First-principles data

compound, system, functional, remark, result
low-density amorphous InGaZnO4 (4.75 g/cm³), "Zn atom (bonded to 4 O; 2.51 Å from the defect) at interstitial H (charge +1; as a hydroxyl; nearest metals Zn at 2.5 Å, In at 2.6 Å, Ga at 2.6 Å, Zn at 2.6 Å and Zn at 2.8 Å)", r2SCAN, such values missed their lab check; a learned potential made the glass; includes a lasting rearrangement of the glass, ⁶⁷Zn quadrupole coupling constant (C_Q) -37.9 MHz; electric field gradient asymmetry parameter 0.30
a-InGaZnO (In:Ga:Zn = 1:1:2), "Zn atom (bonded to 3 O; to 4 O without the defect; 3.17 Å from the defect) at interstitial H (charge -1; as a hydroxyl; nearest metals Zn at 2.5 Å, Zn at 2.5 Å, Zn at 2.6 Å, Ga at 2.7 Å and In at 2.8 Å)", r2SCAN, "such values missed their lab check; a learned potential made the glass; metals trap two of the electrons, and in HSE06 such forms are almost never as stable as charge +1; includes a lasting rearrangement of the glass", ⁶⁷Zn quadrupole coupling constant (C_Q) -19.3 MHz; electric field gradient asymmetry parameter 0.20
a-InGaZnO (In:Ga:Zn = 1:3:6), "Zn atom (bonded to 5 O; 3.62 Å from the defect) at an O vacancy holding one H (charge +1; as H on metal; the missing O was bonded to 1 In, 1 Ga and 2 Zn; nearest metals Ga at 1.9 Å, Zn at 2.0 Å, Zn at 2.4 Å, In at 2.8 Å and Zn at 3.6 Å)", LAK on r²SCAN geometries, such values missed their lab check; a learned potential made the glass, ⁶⁷Zn quadrupole coupling constant (C_Q) 17.4 MHz
amorphous gallium zinc oxide with an atomic Ga:Zn ratio of 1:5, "Zn atom (bonded to 4 O; 3.34 Å from the defect) at an O vacancy holding one H (charge -1; as H on metal; the missing O was bonded to 4 Zn; nearest metals Zn at 1.4 Å, Zn at 1.6 Å, Zn at 1.8 Å, Zn at 2.2 Å and Zn at 3.6 Å)", r2SCAN, "such values missed their lab check; a learned potential made the glass; metals trap two of the electrons, and in HSE06 such forms are almost never as stable as charge +1", ⁶⁷Zn quadrupole coupling constant (C_Q) 17.2 MHz; electric field gradient asymmetry parameter 0.85
amorphous In-Zn oxide (In:Zn = 1:3), "Zn atom (bonded to 4 O; 3.48 Å from the defect) at interstitial H (charge -1; as H on metal; nearest metals Zn at 1.7 Å, Zn at 1.7 Å, Zn at 2.6 Å, Zn at 2.6 Å and Zn at 2.7 Å)", LAK on r²SCAN geometries, such values missed their lab check; a learned potential made the glass; usually not the lowest form at this charge, ⁶⁷Zn quadrupole coupling constant (C_Q) 16.5 MHz
amorphous gallium zinc oxide with an atomic Ga:Zn ratio of 1:2, "Zn atom (bonded to 4 O; 3.42 Å from the defect) at an O vacancy (charge +2; the missing O was bonded to 4 Zn; nearest metals Zn at 2.2 Å, Zn at 2.6 Å, Zn at 3.0 Å, Ga at 3.1 Å and Zn at 3.2 Å)", HSE06 on r²SCAN geometries, such values missed their lab check; a learned potential made the glass, ⁶⁷Zn quadrupole coupling constant (C_Q) 18.2 MHz
amorphous In-Ga-Zn oxide (In:Ga:Zn = 3:1:2), "Zn atom (bonded to 4 O at 1.94 to 1.99 Å), defect-free, quenched sample 3", LAK on r²SCAN geometries, such values missed their lab check; a learned potential made the glass, ⁶⁷Zn quadrupole coupling constant (C_Q) -8.3 MHz
amorphous In-Ga-Zn oxide (In:Ga:Zn = 1:3:2), "Zn atom (bonded to 4 O at 1.98 to 2.07 Å), defect-free, quenched sample 3", r2SCAN, such values missed their lab check; a learned potential made the glass, ⁶⁷Zn quadrupole coupling constant (C_Q) 13.4 MHz; electric field gradient asymmetry parameter 0.59